Calculated properties

CCrN2Zr2 (space group P-3m1)
functional: DFT (PBE)
directionally averaged resistivity–mean free path product: 13.55 10⁻¹⁶ Ω m²
basal-plane ρλ: 13.14 10⁻¹⁶ Ω m²
ρ0 × λ (∥ c): 14.45 10⁻¹⁶ Ω m²

AlInN2 (space group Pmmn)
functional: DFT (PBEsol)
cell volume per atom: 10.5 Å³/atom

FeMnPdPt (space group Cmmm)
functional: MACE-MPA-0 (machine-learned potential)
frequency of the lowest Γ-point optical mode (negative values denote imaginary frequencies): 73.13 cm-1

HfN3TiZr (space group Imm2), (001)-plane biaxial strain: -1%
functional: DFT (PBE)
average DOS within approximately ±0.2 eV of the Fermi level: 0.390 states/eV per atom
strain-induced change in total energy: 3.738 meV/atom
avg. in-plane stress (+ = tension): -5.240 GPa